crystal, space group, case, method, remark, result
Si0.5Ge0.5(100)-(2×1):H (one H per dimer atom), -, "etch step H2O2(g) → H2O (near the surface, with no covalent bond to it) + O (on a further Ge and its neighbour Si), with the surface's Ge-Si parted (the first reaction of H2O2 near the Si-Si back bond of (*GeH)(*Si)2SiH), near the site: one Si that starts bonded to Si at 2.35, Ge at 2.38, Ge at 2.40 and Ge at 2.41 Å, 1.22 nm² cell", r2SCAN+rVV10, one random arrangement of the alloy, "ZPE correction to the reactant adsorption energy 0.03 eV; ΔZPE of reaction, from isolated reactants to product -0.01 eV"
zinc-blende GaP, F-43m, "Nb on Ga's site, net spin 2 μB at charge 0 and 1 μB at charge -1", HSE, the spin is unsure; such energies were too low in their lab check, "vertical excitation energy from the defect level to the CBM, initial charge state -1 0.19 eV; vertical emission energy for radiative hole capture at charge state -1 2.06 eV; Franck-Condon photoionization energy for hole release from charge 0 2.23 eV"
Rh, #225, "cleavage fracture on a (111) plane decorated with Au_Rh substitutional defects, Γ_Au = 4.0 nm⁻² (1 per 4 primitive 2D cells), cell charge q = 0, cleaved between atomic planes spaced by 2.19 Å", r²SCAN, r2SCAN probably overstates the clean faces' magnetism, max. atomic magnetic moment (rigid opening displacement δ = 0.65 Å) 0.34 Bohr magnetons; max. atomic magnetic moment (rigid opening displacement δ = 0.9 Å) 0.50 Bohr magnetons; max. atomic magnetic moment (rigid opening displacement δ = 1.4 Å) 0.64 Bohr magnetons; max. atomic magnetic moment (rigid opening displacement δ = 2.2 Å) 0.70 Bohr magnetons; largest magnetic moment on any atom after complete rigid separation 0.69 Bohr magnetons
"hydroxylated β-Ga2O3(010), with 5.8 terminal OH and 5.8 bridging OH per nm²", -, "reaction O-H* + SiH2Cl2 → O-SiH2Cl* + HCl (first ligand exchange), 1.37 nm² cell", r2SCAN+rVV10, not checked against measurements; includes a rearrangement of the surface; other bonds change too, ΔE_ads of the pre-reaction complex (negative when bound) -1.05 eV
monoclinic ZrO2, -, "O interstitial complexed with a Ti substitutional on Zr, in the q = -2 charge state", r²SCAN, -, "Zr Bader charge (one atom, 3.7 Å from the defect center) 2.65 e; O Bader charge (one atom, 3.7 Å from the defect center) -1.28 e; O Bader charge (one atom, 4.1 Å from the defect center) -1.37 e; O Bader charge (one atom, 4.4 Å from the defect center) -1.35 e"
bixbyite In2O3, -, "interstitial H atom complexed with a Zn substitutional on In, In site, CN = 6 (O), d_avg = 2.19 Å, M = 1 μB (q = +1), 0 μB (q = 0), metastable at q = 0", r²SCAN, such values missed their lab check, "effective phonon frequency ħΩ for charge state +1 in the +1/0 configuration coordinate diagram 32 meV; Franck–Condon shift d_FC in charge state 0, from the geometry of charge state +1 0.49 eV; S_HR in charge state 0, from the geometry of charge state +1 10; effective phonon frequency ħΩ for charge state 0 in the +1/0 configuration coordinate diagram 37 meV; FWHM at 0 K of the luminescence from electron capture by a centre of charge +1 0.39 eV"
"In-Ga-Zn oxide (amorphous, 2:2:1 metal atomic ratio)", -, "O atom (neighbours Ga at 1.89 Å (which has 5 O), Zn at 2.01 Å (5 O), In at 2.07 Å (6 O), In at 2.15 Å (6 O)), quenched sample no. 5, free of defects, convolved with a 1 eV broadening function, energies calibrated on the observed peak of ZnO", r2SCAN with a full core hole, such values missed their lab check; a learned potential made the glass, oxygen K-edge XAS onset (0.25 Mb cross-section threshold) 532.40 eV; spectral centroid E_c of the oxygen K-edge absorption in the range 528 to 548 eV 539.01 eV; O K-edge XAS peak position (1st of 3 peaks) 534.3 eV; O K-edge NEXAFS peak energy (2nd peak out of 3) 539.3 eV; O K-edge absorption peak energy (3rd of 3 peaks) 542.4 eV
pristine (010) facet of Pnma NiSi (smallest lattice constant b), -, "C atom (bonded to N and 3 C; C-N 1.49 Å, C-C 1.53 Å) of intact adsorbed SiH2(NHtBu)2, adsorbate coverage of 0.44 per nm²", PBEsol ΔSCF on r2SCAN+rVV10 geometries, "its lab check passed, but had no case like this; the thin slab distorts; the surface is metastable, as it has a lower form", "C 1s core-level binding energy (CLBE, Fermi-level reference, aligned to one measured peak) 286.56 eV"
amorphous Ga-Zn mixed oxide with a molar Ga-to-Zn ratio of 1:5, -, "O atom (bonded to 1 Ga and 2 Zn at 1.84 to 2.00 Å), non-defective cell, melt-quench realization 7", r2SCAN with semicore states, such values missed their lab check; a learned potential made the glass, ¹⁷O quadrupolar coupling constant C_Q 3.46 MHz
"bare Ge(100), with buckled dimers (p(2×2))", -, "C atom (in C2H6N; bonded to 3 H and N; one of 2 alike) of the adsorbed product of the step Hf(NMe2)3* → Hf(NMe2)2* + NMe2* (earlier: Hf(NMe2)4 dissociates at its bond to NMe2), coverage 0.78 per nm²", r2SCAN ΔSCF on r2SCAN+rVV10 geometries, "its lab check passed, but had no case like this; the product may have lower forms", "E_B(C 1s) (adsorbate-free surface E_vac = 0, calibrated to one experimental line) 290.15 eV"
B4 ZnO, -, "As substitutional on O, spin state with total moment 1 μB for defect charge 0 and 0 μB for defect charge -1", HISS, "such barriers missed their lab check, and real ones can be far lower", "classical electron capture barrier at charge 0 from the configuration coordinate diagram 0.02 eV; Marcus-theory energy barrier to electron capture, initial charge 0 0.02 eV; Marcus-theory energy barrier to hole capture, initial charge -1 1.13 eV"
tin-doped InSb (F-43m) with a dopant concentration of 2.3×10²⁰ atoms/cm³ (1.56% of the indium replaced), -, "ordered neutral dopants, r2SCAN+rVV10 lattice parameters of the pristine host, spin-orbit coupling neglected", TASK on r2SCAN geometries, not checked against measurements, band velocity renormalization v/v_undoped at the Fermi surface (corrected for Brillouin-zone folding) 1; Bloch spectral weight of the unfolded band at the Fermi level E_F 97 %; Sn character of the band at the Fermi surface 3.4 %; contribution of the replaced host atom to the band at the Fermi surface before doping 0.7 %
gaseous InI2, -, name: indium diiodide, G0W0@ωB97X-D3(BJ)//ωB97X-D3(BJ), not checked against measurements, "BE of occupied level 7 (levels counted from the highest, degeneracies grouped) 11.1 eV; BE of occupied level 8 (levels counted from the highest, degeneracies grouped) 13.1 eV; BE of occupied level 9 (levels counted from the highest, degeneracies grouped) 13.7 eV; BE of occupied level 10 (levels counted from the highest, degeneracies grouped) 20.8 eV; BE of occupied level 11 (levels counted from the highest, degeneracies grouped) 21.1 eV; BE of occupied level 12 (levels counted from the highest, degeneracies grouped) 25.5 eV"
α-Al2O3, -, "Hg substitutional on Al, spin state with total moment 2 μB for defect charge +1 and 1 μB for defect charge 0", HSE, such values missed their lab check, FWHM at 0 K of the luminescence from electron capture by a centre of charge +1 0.61 eV
Si22C22O33H66 supercell representing low-k OSG (SiCOH) with one terminal methyl per Si, -, "reaction Si-O + CH3OH → Si-OCH3 + H-O of one molecule with one Si-O bond, after reaction at a typical Si–O bond with length 1.62 Å and Si–O–Si angle 132°, attacked Si initially having 3 O and 1 C neighbors, leaving O having 2 Si", r2SCAN+rVV10, the glass is a bond-switching model, "leaving-group distance d(Si–O_lg) at the attacked Si 3.71 Å; separation between the Si under attack and the incoming molecule's O 1.64 Å; O–H distance (O from the molecule, H the transferred atom) 1.62 Å; internuclear distance r from the migrating H to the leaving-group O 0.98 Å"
a Ga vacancy near the interface of SiO2 on the polar faces of Al0.25Ga0.75N, -, "3.9 Å into the Al0.25Ga0.75N from interface 2, the N face, (000-1), of Al0.25Ga0.75N against SiO2, at a site bonded to 4 N", r²SCAN, one site in one model; a broken-symmetry spin state; the same calculation in HSE06 missed its lab check, effective correlation energy U_eff at charge state 0 0.75 eV
second transition state in the aqueous cleavage of the Si-Si bond of Si(NH2)3-SiH3 (a cluster model of silicon-rich nitride) by OH⁻, -, "3 further explicit waters, etchant at 1 mol/L, associative path; at this point: Si-Si breaks", ωB97M-V/SMD//B3LYP-D4, -, Wiberg bond order (WBO) of the silicon–silicon bond to the leaving group 0.40; intrinsic atomic orbital partial charge on the central silicon atom 1.63 e; partial charge on the leaving silicon from intrinsic atomic orbital analysis -0.15 e
wurtzite AlN, #186, "N interstitial complexed with a Ge substitutional on Al, charge -1, spin 1/2, about Cs symmetry, nucleus: Ge with 4 N at 1.79 to 2.03 Å, part of the defect and with the most spin", PBEsol on HSE06 geometries, this charge is never the stable one; the isotropic part lacks core polarization, isotropic hyperfine coupling A_iso of the ⁷³Ge nucleus -378 MHz; anisotropic ⁷³Ge hyperfine coupling constant b (A∥ = a + 2b) -11.4 MHz
clean Si(001)-(2×1) surface, -, "band of the Si-O stretch of OH bonded to Si (mixed with the motion of the slab's own bonds; bend of OH bonded to Si; one mode per cell) at the reacting site after the step H2O(g) → OH* + H* (at the two atoms of one dimer (bare Si and bare Si)), 2.4 nm² supercell", r2SCAN+rVV10, the product may have lower forms, average length of the stretching bonds 1.656 Å; Cartesian spring constant between the bonded atoms along the internuclear axis 24.7 eV/Å²; share of the assigned vibration in the band 59 %
quartz (SiO2), #154, "Ga substitutional on Si complexed with an As substitutional on Si, charge -1, spin 1/2, about C1 symmetry, nucleus: O with 2 Si at 1.60 to 1.61 Å, 4.21 Å from the atom with the most spin", HSE, this charge is never the stable one, ¹⁷O HFC principal value A_ii (lowest in magnitude) -4.28 MHz; ¹⁷O HFC principal value A_ii (second largest in magnitude) -4.42 MHz; principal component of A(¹⁷O) with the largest absolute value -10.2 MHz; core-polarisation term of the isotropic ¹⁷O HFCC 1.39 MHz
amorphous Ga-Zn oxide (Ga:Zn = 5:1), -, "Zn atom (bonded to 4 O at 1.91 to 2.05 Å), defect-free, quenched sample 6", LAK on r2SCAN geometries, such values missed their lab check; a learned potential made the glass, C_Q(⁶⁷Zn) 20.7 MHz
one Sb adatom on 4H-polytype SiC(0001) with every top Si capped by one H, -, without surface reaction, HSE06+D3(BJ)//r2SCAN+rVV10, the same calculation in r2SCAN+rVV10 missed its lab check; rests on an intact structure that is metastable against reacting with the surface, "−E_ads, relative to the free atom (positive for stable adsorption) 0.27 eV"
3-atom magnesium cluster adsorbed on θ-TaN(0001) whose next N sites are all filled by NH, -, lowest-energy flat-lying configuration, GGA-PBEsol, an idealized termination, "shortest Mg-Mg distance in the cluster 2.95 Å; distance to the nearest surface N atom 2.05 Å; net Bader charge of the cluster 3.52 e; net Hirshfeld spin moment of the cluster 0.0 Bohr magnetons; cluster–support adhesion energy, E_adh (gas-phase cluster fixed in the adsorbed geometry as reference, positive for binding) 4.31 eV"
the reaction H2O* → OH* + H* on Ir(111) precovered with 1.9 (Cp) per nm², -, 1.61 nm² cell, rev-vdW-DF2, not checked against measurements; the layer rearranges into a lower form than its reference; the layer has a lower arrangement that the search missed, "reaction energy relative to isolated adsorbed species, without coadsorbate interactions -0.01 eV"
C-type Y2O3, -, "Ge substitutional on Y, Y site, CN = 6 (O), d_avg = 2.28 Å, M = 0 μB (q = -1), 1 μB (q = -2), metastable at q = -1", DD-r2SCAN, such values missed their lab check, "vertical excitation energy from the defect level to the CBM, initial charge state -2 2.79 eV"
"In-Ga-Zn oxide (amorphous, 1:4:1 metal atomic ratio)", -, "O atom (bonded to 1 In and 2 Ga at 1.85 to 2.14 Å), non-defective cell, melt-quench realization 5", LAK on r2SCAN geometries, such values missed their lab check; a learned potential made the glass, ¹⁷O quadrupolar coupling constant C_Q 5.32 MHz
amorphous In-Ga-Zn oxide (In:Ga:Zn = 1:3:6), -, "O atom (bonded to 1 In, 1 Ga and 1 Zn; 2.72 Å from the defect) at an O vacancy (charge +2; the missing O was bonded to 1 In and 3 Zn; nearest metals Zn at 2.0 Å, Zn at 2.0 Å, In at 2.4 Å, Zn at 2.5 Å and Zn at 2.9 Å)", LAK on r2SCAN geometries, such values missed their lab check; a learned potential made the glass, ¹⁷O quadrupolar coupling constant C_Q 3.84 MHz
"In-Ga-Zn oxide (amorphous, 4:2:3 metal atomic ratio)", -, "O atom (bonded to 3 In; 3.26 Å from the defect) at interstitial H (charge +1; as a hydroxyl; nearest metals In at 2.6 Å, In at 2.7 Å, In at 2.8 Å, In at 2.9 Å and Ga at 3.1 Å)", r²SCAN, "not checked against measurements; a learned potential made the glass; without the cell's charged background, about 0.2 eV higher per unit of positive charge; with the core hole its sign may differ", initial-state O 1s binding energy relative to the average for oxygen in the defect-free film 0.34 eV; initial-state O 1s core-level binding energy shift relative to the same atom in the defect-free structure 0.36 eV
gas-phase dissociation CrO2H(NMe2) → CrO2(NMe2) + H, -, -, B2GP-PLYP-D3(BJ)//ωB97X-D3(BJ), not checked against measurements; the double hybrid and the other functionals disagree; spin-contaminated, D_0 4.06 eV
the aqueous cleavage of the Y-O bond of Y(OH)2(H2O)-OSi(OH)3 (a cluster model of a silicate of Y) by HF with H3O⁺, -, "3 further explicit waters, etchant at 1 mol/L, its parts already together, an alternative to the lowest path found, a path on which the metal first binds the new group", ωB97M-V/SMD//B3LYP-D4, "this method missed its lab check; the metal has fewer neighbors than in many solids, so may react far more easily than its film; the metal may hold too few waters; ωB97M-V's barriers on metals are below measured ones; forms with a further bridge, which can be much lower, were left out", Gibbs energy of activation at 25 °C taken as the largest increase from the reactants or any preceding minimum 47.9 kJ/mol
restructured C54 TiSi2(001) with 0.6 I nm⁻² adsorbed on the initially bare surface, -, "reaction HI(g) → I(surface) + 1/2 H2(g), surface unit cell of 1.57 nm²", RPBE//r2SCAN+rVV10, not checked against measurements, average reaction energy from zero to this coverage -1.36 eV
the reaction (CH3)3CNH2* → CH3C(CH2)(CH3)NH2* + H* on Ru(0001) precovered with 1.3 hfac per nm², -, "1.59 nm² cell, hfac: hexafluoroacetylacetonate", rev-vdW-DF2, this method missed its lab check on clean surfaces' barriers; any barrier to entering the layer is left out, transition-state energy referenced to the vapor-phase reactant -1.56 eV